DFT results

Fe3Nb (Pm-3m, #221) by r2SCAN meta-GGA → magnetic moment 1.21 μB/atom
WTaSSe3 (P-3m1, #164) by MS-PBEl → density of states within about 0.4 eV of the Fermi level 0.328 states/eV per atom